{"formula": "InGa2AlO6", "sg": "Cm", "case": "+1.6% biaxial strain in the (001) plane, other dimensions held", "xc": "DFT (PBEsol)", "remark": "doubtful", "orientationally averaged effective hole mass (harmonic average) [m_0]": 1.820}
{"formula": "Bi2S3", "case": "sheet, +1% biaxial strain in its plane", "xc": "GLLB-SC", "orientationally averaged effective hole mass (harmonic average) [m_0]": 1.160}